Computed values

At the r2SCAN level, the point defect Mo_i in corundum-type gallium(III) oxide shows a shortest Mo–O separation, defect charge +2 of 2.11 Å.